Calculated properties

Q: What does DFT-LDA give for Ba3Ga4Si2 (C2/m) (remark: doubtful: it includes the strain energy of another functional's geometry)?
A: The enthalpy of formation is -0.49 eV atom⁻¹.